Simulation summary

crystal & system & functional & remark & stable charge state at the a-InGa$_3$Zn$_2$O$_8$ VBM [e] & q at E$_F$ = E$_{CBM}$ of amorphous InGa$_3$Zn$_2$O$_8$ [e] \\
\hline
magnesium substituting for gallium near the interface of amorphous HfO$_2$ on amorphous InGa$_3$Zn$_2$O$_8$ & 2.9 Å into the amorphous InGa3Zn2O8 from interface 1 & hybrid DFT (HSE06) & one site in one model; shallow levels aren't counted & 1 & -1 \\
an O vacancy near the interface of amorphous Al2O3 on amorphous InGa3Zn2O8 & 5.0 Å into the amorphous InGa3Zn2O8 from interface 2, at a site bonded to 2 Ga + 2 Zn & TASK & one site in one model; shallow levels aren't counted; a lower structure may be missing & 2 & 0.00 \\